Q: What does r2SCAN+SOC give for a (100)-oriented surface of AlLuSi in Cmcm, #63 (7.9 Å thick)?
A: The work function is 3.78 eV.

Task: estimate the PBEsol result for CoMn2Fe6 in R-3, #148.
Answer: shear modulus (Hill average) 111.0 GPa, Young's modulus (Hill average) 287.3 GPa, highest zone-centre vibration of the computed cell 309.8 cm⁻¹, largest spin moment on one atom 2.140 μB, energy of mixing from Fe2Co and Fe2Mn in the P-3m1 structure 7.514 meV/atom and Poisson's ratio (Hill average) 0.295

Task: estimate the PBEsol result for Ag2CuSnSe4 in I-42m.
Answer: volume 24.7 Å³ per atom

Q: What does PBEsol give for silicon-site iridium (site 2 of 3) in 6H-silicon carbide in P6_3mc, #186 (on 1 of 24 sublattice sites) (remark: doubtful)?
A: The net spin moment of the cell is 0.500 μB and the largest spin moment on one atom is 0.115 μB.

Task: estimate the optB88-vdW result for germanium-site gallium in HgAg2GeSSe3 in Cm, #8 (on 1 of 4 sublattice sites) (remark: doubtful: it includes the strain energy of another functional's geometry).
Answer: substitution energy -0.45 eV

Task: estimate the r2SCAN+SOC result for a neutral titanium-on-tantalum antisite in TaTi5Sb2 in P-4m2, #115 (32-atom supercell, elemental reference states) (remark: doubtful: it includes the strain energy of another functional's geometry).
Answer: formation energy -0.44 eV

Task: estimate the PBEsol result for Ga6Pu in P4/nbm, #125 (remark: not the ground state).
Answer: density of states within about 0.4 eV of the Fermi level 1.172 states/eV per atom, spin polarisation near the Fermi level 74.70 % and largest spin moment on one atom 4.996 μB

Task: estimate the EAM (force field) result for W2TaTi in Imm2, #44 (remark: without LO-TO splitting).
Answer: highest zone-center phonon 280 cm⁻¹

Q: What does HSE06 give for a neutral vacant arsenic site in a sheet of Sb3AsS6 (supercell of 40 atoms) (remark: doubtful)?
A: The electron affinity is 5.31 eV.

Q: What does PBEsol give for a (100)-oriented surface of CuYOSe in P4/nmm, #129 (3.8 Å thick)?
A: The electron affinity is 3.10 eV.

Task: estimate the TASK result for Fe2PdNi2 in P4/mbm.
Answer: density of states within about 0.2 eV of the Fermi level 0.428 states/eV per atom, spin polarisation near the Fermi level -40.44 % and largest spin moment on one atom 3.278 μB

Q: What does HSE12 give for Rh5CoZr2Ti4 in I4/mmm, #139 (remark: doubtful: it includes the strain energy of another functional's geometry)?
A: The energy of mixing from Ti2ZrCo3 and Ti2ZrRh3 in the P4/mmm structure is -113.9 meV/atom.

Q: What does r2SCAN give for a neutral Mg vacancy in Mg2Rh5NiB2 in P4/mbm (40-atom cell, from the pure elements)?
A: The formation energy is 3.20 eV.

Task: estimate the vdW-DF-C09 result for a (11-20)-oriented surface of FeOsBaO6 in P312, #149 (10.2 Å thick) (remark: doubtful).
Answer: magnetic moment 0.33 μB per atom

Task: estimate the PBEsol result for Zr2Co3Al in P63/mmc.
Answer: density of states within about 0.4 eV of the Fermi level 0.969 states/eV per atom, shear modulus (Hill average) 69.33 GPa, Young's modulus (Hill average) 184.0 GPa, elastic constant C11 322.9 GPa, elastic constant C12 88.60 GPa and elastic constant C13 119.9 GPa

Q: What does r2SCAN give for a neutral manganese-on-zirconium antisite (site 1 of 2) in MnTiZr2S6 in R3, #146 (30-atom supercell, elemental reference states) (remark: doubtful: it includes the strain energy of another functional's geometry)?
A: The formation energy is 1.88 eV.